First-principles data

GaInAs2 [Pmc21] | HSE06 hybrid DFT | calculated lowest direct bandgap: 0.705 eV; vs lab value: Ga0.5In0.5As (alloy, F-43m): band gap 0.75 eV
cubic Ca3PBr3 [Pm-3m] | HSE06 hybrid DFT | calculated largest Eg near the Fermi energy: 2.559 eV | calculated HOMO-LUMO energy gap ΔEHL: 2.559 eV
monoclinic Cs2AsP2 [C2/m] | evGW0@r2SCAN | calculated bandgap energy: 1.97 eV
trigonal Ba3Al2SnO9 [P-3m1] | r2SCAN meta-GGA | cell volume per atom: 12.7 Å^3/atom
trigonal Ru9Ir5 [P3m1], Cu_Ir (site 2 of 5), 6.67% Cu | r2SCAN meta-GGA | cell length a: 2.711 Å | lattice parameter c: 30.15 Å | doped-site bond distance d_avg, averaged over the 12 nearest neighbours: 2.706 Å | volume change per atom: -0.383 %
trigonal Mg3ScZn8 [P3m1], Sc_Zn⁰ (site 4 of 4), 36-atom cell, from the pure elements | r2SCAN meta-GGA | ΔEf: 0.62 eV
tetragonal La3SnO2 [I4/mmm], La_i⁰, 30-atom cell | r2SCAN meta-GGA | N(E) within ~0.4 eV of EF: 0.434 states/eV per atom
orthorhombic NbV2C(010) slab [Cmcm], 13.2 Å film | optB88-vdW | N(E) within ~0.2 eV of EF: 0.744 states/eV per atom
Zr2Te5S [Pm] | r2SCAN+D3(BJ) | calculated density: 6.258 g/cm^3 | mean nearest-neighbour distance: 2.758 Å | cell length a: 5.804 Å | lattice constant b: 3.895 Å | lattice parameter c: 10.10 Å | angle between the a and c axes of the conventional cell: 97.84 degrees
triclinic Mg2Zn5CdSe8 [P1], close pair | DFT (PBEsol) | calculated largest Eg near the Fermi energy: 1.383 eV | calculated HOMO-LUMO energy gap ΔEHL: 1.383 eV
CoAl6Ge2 [P-62m], (10-10) surface, 11.5 Å film | PET-OMat-S (machine-learned potential) | surface formation energy: 0.66 J/m^2
cubic RuCoGa2(110) slab [Fm-3m], 6.2 Å film | HSE06 hybrid DFT | vacuum work function: 4.71 eV
Al2B2P3As [P3m1], (11-20) surface, 7.0 Å film | PBEsol+D3 | E_vac − E_CBM: 4.02 eV
NiGeP3 [Cc] | DFT (PBEsol) | N(E) within ~0.4 eV of EF: 0.297 states/eV per atom
orthorhombic Ti2AgAl3 [Amm2], Ag_Al⁰ (site 2 of 3), 36-atom cell | r2SCAN meta-GGA | N(E) within ~0.4 eV of EF: 0.536 states/eV per atom | DOS spin polarization near EF: -6.17 % | total magnetic moment per cell: 4.558 Bohr magnetons | maximum spin magnetic moment on a single atom: 0.716 Bohr magnetons
orthorhombic Ba2SrLaRuZnO8 [Amm2] | DFT (PBEsol) | heat of formation: -2.35 eV/atom
rhombohedral Y2CI2 [R-3m], N_C, 1 in 7 | HSE06+D3(BJ) | calculated largest Eg near the Fermi energy: 1.004 eV | calculated HOMO-LUMO energy gap ΔEHL: 0.000 eV
Fe2PtNi [R-3m], (11-20) surface, 3.9 Å film | HSE12s | magnetic moment: 2.00 μB/atom
orthorhombic MgPtPd4 [Cmmm] | SOGGA | N(E) within ~0.2 eV of EF: 1.044 states/eV per atom
hexagonal Y2Ni2Te(11-20) slab [P-6m2], 8.0 Å film | r2SCAN+rVV10 | vacuum work function: 3.71 eV
orthorhombic ZrCoGe [Cmc21] | DFT (PBEsol) | cell volume per atom: 15.3 Å^3/atom
Ti2CN [P-1], Si substituting for C (site 1 of 2), 1 in 6 | MACE-MPA-0 (machine-learned potential) | substitutional energy: 3.65 eV
orthorhombic Ca3RhCu(001) slab [Pmmn], 19.4 Å film | HSE06 hybrid DFT | vacuum work function: 3.16 eV
rhombohedral BaFe2P2O8 [R-3] | GAM | magnetic moment: 0.62 μB/atom